First-principles data

[r2SCAN] Nb3V3B4 (Amm2): Drude plasma energy ħΩ_p = 4.04 eV, RMS Fermi velocity = 4.66 ×10⁵ m/s, resistivity–mean free path product (ρλ) = 14.8 ×10⁻¹⁶ Ω m², lowest plasma frequency ω_p = 3.74 eV, largest principal value of ω_p = 4.58 eV, electrical resistivity times electron mean free path (ρ·λ) for transport along the best axis = 11.9 ×10⁻¹⁶ Ω m²
[r2SCAN+U+rVV10] Na2CuHgCl6 (P1): magnitude of the Cu spin magnetic moment with spin-orbit coupling = 0.58 Bohr magnetons
[r2SCAN] LaPd2Zn2 (C2/m): unscreened Drude plasma energy = 4.71 eV, minimum unscreened ħω_p over polarizations = 3.92 eV, ħω of the lowest plasmon = 10.83 eV, −ε_1/ε_2 at 633 nm = 0.57, solar energy absorption of an opaque layer = 37 %, light transmittance τ_v of a 10 nm layer = 38 %
[r2SCAN shifted to the HSE06 gap] La2MgPdO6 (P2_1/c): RI (long-wavelength limit) = 2.27, ion-clamped dielectric constant = 5.15, 589 nm refractive index = 2.36, double refraction at long wavelengths = 0.026, double refraction for 589 nm light = 0.030, V-number = 18
[r2SCAN] CaY2Ni4Ga2 (C2/m): first-neighbor distance r(Ni–Ga) = 2.37 Å, first-neighbor distance r(Ca–Ni) = 2.79 Å, first-neighbor distance r(Y–Ni) = 2.80 Å
[r2SCAN] Sr4InO5 (I4): reflectance at a wavelength of 450 nm = 16 %, reflectance at a wavelength of 550 nm = 13 %, reflectance at a wavelength of 633 nm = 10 %, reflectance at a wavelength of 650 nm = 10 %
[r2SCAN] Ti4VB6 (Cmmm): DOS at the Fermi level = 0.49 per eV per atom
[r2SCAN] NiPtSb (P21/m): nickel 3d occupation number per atom = 9.0, occupied Ni 3d band centre relative to E_F = -2.07 eV, platinum 5d occupation number per atom = 9.1, occupied Pt 5d band centre relative to E_F = -3.80 eV, antimony 5s occupation number per atom = 1.6, occupied Sb 5s band centre relative to E_F = -10.82 eV
[r2SCAN] Zr2Ga (P6_3/mmc): unscreened Drude plasma energy = 4.14 eV, minimum unscreened ħω_p over polarizations = 3.37 eV, ħω of the lowest plasmon = 16.29 eV, solar energy absorption of an opaque layer = 46 %, light transmittance τ_v of a 10 nm layer = 22 %, bandwidth of hyperbolic dispersion = 0.00 eV
[r2SCAN] SrZn(SO4)2 (R-3): first-neighbor distance r(S–O) = 1.48 Å, first-neighbor distance r(Zn–O) = 2.10 Å, first-neighbor distance r(Sr–O) = 2.79 Å
[r2SCAN] TiMnSb (Pnma): magnitude of the Ti spin magnetic moment with spin-orbit coupling = 1.19 Bohr magnetons, magnitude of the Mn spin magnetic moment with spin-orbit coupling = 3.46 Bohr magnetons, total spin magnetic moment with spin-orbit coupling = 2.02 μB per formula unit
[r2SCAN] YZrMo4 (F-43m): DOS at the Fermi level = 0.73 per eV per atom